Calculated properties

bare Cu(110), reaction BuSH → SBu* + H* (by S-H scission; BuSH = butanethiol), 1.08 nm² cell / r2SCAN+rVV10 / S-H distance at the transition state (a bond that the reaction breaks) 1.77 Å / lower bound on the transition state's imaginary frequency 946 cm-1 / zero-point correction to the transition-state energy (relative to the separated reactants) -0.11 eV